DFT results

r²SCAN+rVV10 run on Au_5 cluster on hydroxylated α-Al2O3(0001) with 15.3 bridging OH groups per nm², most stable structure that is 3D or stands on the surface finished: closest Au···Au contact within the cluster = 2.59 Å, d_min to surface O = 2.18 Å, total Bader charge of the cluster = -0.23 e, net spin magnetisation of the cluster by Hirshfeld partitioning = 1.0 μ_B, energy to detach the cluster from the support with its shape held frozen (positive if bound) = 2.51 eV
PBEsol on r²SCAN+rVV10 geometries run on perovskite SrTiO3:Zr (1 Zr_Ti per 4 f.u.), (110)-oriented film under +2% biaxial strain, space group P1, pseudocubic setting with a ≤ b (remark: this method missed its lab check; for one orientation of the dopants) finished: optical dielectric constant along the a axis = 5.53, b-axis optical permittivity = 5.54, clamped-ion dielectric constant in the c direction = 5.37
PBEsol run on otherwise clean Si(001)-2×1, band of the Ge-H stretch of GeH bonded to Ge and two Si (one mode per cell) at the reacting site before the step Cl* + H* → HCl(g) (at the two atoms of one dimer (Ge-Cl and Ge-H)), 2.4 nm² cell (remark: not checked against measurements) finished: out-of-plane IR intensity per cell = 14 km/mol
LAK on r²SCAN geometries run on glassy InGaZnO4, In atom (bonded to 6 O; 3.23 Å from the defect) at an O vacancy holding one H (charge -1; as H on metal; the missing O was bonded to 2 Ga and 1 Zn; nearest metals In at 2.0 Å, In at 2.1 Å, In at 2.4 Å, Ga at 2.8 Å and Ga at 3.5 Å) (remark: such values missed their lab check, which had only other elements; a learned potential made the glass; it may ionize in a larger cell; metals trap two of the electrons, and in HSE06 such forms are almost never as stable as charge +1) finished: C_Q (e²qQ/h) of ¹¹⁵In = 168 MHz
LC-ωPBE-D3(BJ)/SMD//B3LYP-D4 run on Si-H bond breaking in Si(OH)2F-H (etch species: HF2⁻, solvent: water), microsolvated by 3 extra waters, 1 mol/L etchant, associative route (remark: this method missed its lab check) finished: free energy of activation ΔG_act (25 °C, max. rise from reactants or any prior minimum) = 63.9 kJ mol⁻¹, per-bond log10 TST rate (rate in s⁻¹) for 1 M etchant at T = 25 °C = 1.6
optB88-vdW//rev-vdW-DF2 run on adsorbed SiH3SiH2SiH2 on the Si termination of C49-TiSi2(021) (indexed with a < c < b) (remark: the same calculation in rev-vdW-DF2 missed its lab check) finished: ΔEf [SiH4(g)/H2(g) reference] = -1.08 eV
LAK on r²SCAN geometries run on amorphous 2:1:2 indium-gallium-zinc oxide, Zn atom (bonded to 5 O; to 4 O without the defect; 3.00 Å from the defect) at interstitial H (charge -1; as a hydroxyl; nearest metals Zn at 2.6 Å, In at 2.7 Å, In at 2.7 Å, In at 2.8 Å and Zn at 3.0 Å) (remark: such values missed their lab check; a learned potential made the glass; metals trap two of the electrons, and in HSE06 such forms are almost never as stable as charge +1; includes a lasting rearrangement of the glass) finished: ⁶⁷Zn quadrupolar coupling constant C_Q = 29.0 MHz
PBE0-D3(BJ)//ωB97X-D3(BJ) run on gaseous Ru(CO)4(N2), name: tetracarbonyl(dinitrogen)ruthenium (remark: not checked against measurements) finished: IE_v = 8.41 eV, adiabatic ionisation potential (AIP) = 7.45 eV, adiabatic electron affinity (optimised anion fragmented but still loosely held together) = 1.63 eV, vertical photodetachment energy of the anion (loosely associated fragments) = 2.93 eV